- SiN* → N* + Si* on Ru(10-15): r²SCAN+rVV10//rev-vdW-DF2 (remark: not checked against measurements) reaction energy with each species adsorbed separately -0.74 eV
- MoOBr3* → MoOBr2* + Br* on Mo(110) already carrying 8.9 × 10¹⁴ C adatoms/cm², A = 1.12 nm²: optB88-vdW//rev-vdW-DF2 (remark: this method puts whole depositions too far uphill; the surface itself rearranges; an adsorbed state may be short-lived; the layer rearranges into a higher form than its reference, and a lower one may exist; the layer rearranges into a lower form than its reference; the layer has a lower arrangement that the search missed; may include a further rebuilding of the surface) reaction energy with each species adsorbed separately -1.23 eV